| Compound | Space group | System | Theory | Result |
|---|---|---|---|---|
| beta′-ZnAg | - | - | PBEsol | logarithmic mean energy of the phonons that couple 9.1 meV; product of λ and the phonons' mean square energy 56 meV² |
| Gd₃B₂N₄ | #71 | - | PBEsol, at 300 K with vibrations | volume at 300 K with vibrations by PBEsol 12.17 Å³ per atom |
| Na3PO4 | Pnma | - | r2SCAN | static dielectric constant 7.0 |
| BeNbSi | #187 | - | PBE | volume 13.0 Å³/atom |
| Sn₃Hg₃Rb₄F₁₈ | #12 | - | r²SCAN+rVV10 | formation energy -2.64 eV/atom |
| VO₃H | #5 | - | r²SCAN+rVV10 | volume 10.2 Å³/atom |
| ordered Ge₀.₅Si₀.₅ | #164 | temperature: 300 | Boltzmann equation in PET-MAD, on a structure that the potential relaxed and DFT didn't | mean lattice thermal conductivity at 300 K by the Boltzmann equation in a learned potential 38.50 W/(m K); lattice thermal conductivity in its best direction at 300 K by the Boltzmann equation in a learned potential 47.04 W/(m K); lattice thermal conductivity in its worst direction at 300 K by the Boltzmann equation in a learned potential 21.44 W/(m K); ratio of the best direction's lattice thermal conductivity to the worst's at 300 K by the Boltzmann equation in a learned potential 2.19; mean lattice thermal conductivity with one isotope of each element at 300 K by the Boltzmann equation in a learned potential 42.24 W/(m K); mean width of the phonons, as a share of their frequency, at 300 K by the Boltzmann equation in a learned potential 0.4 % |
| ZnCu₃Mg₂ | #166 | - | PBE | volume 15.0 Å³/atom |
| FePS | P21/c | - | r2SCAN | Debye mean of the sound speeds 5.96 km/s; highest sound speed in any direction 9.33 km/s; lowest sound speed in any direction 4.69 km/s; acoustic impedance of a polycrystal 43.3 MRayl; least lattice thermal conductivity at 300 K by Cahill's model 1.43 W/(m K) |
| SnNaN | #186 | - | r²SCAN, of the electrons alone, at long wavelengths | refractive index 2.710; birefringence 0.573 |
| YbCu4Cd | F-43m | - | r2SCAN | computed band gap 0.00 eV |
| CaTa4O11 | P6322 | temperature: 300 | Boltzmann equation in r²SCAN | mean lattice thermal conductivity in r2SCAN at 300 K 2.5 W/(m K); lattice thermal conductivity in its worst direction at 300 K by the Boltzmann equation in r2SCAN 2.04 W/(m K); ratio of the best direction's lattice thermal conductivity to the worst's at 300 K by the Boltzmann equation in r2SCAN 1.60; mean width of the phonons, as a share of their frequency, at 300 K by the Boltzmann equation in r2SCAN 3.2 %; share of the lattice thermal conductivity that is tunnelling between modes at 300 K by the Boltzmann equation in r2SCAN 26 % |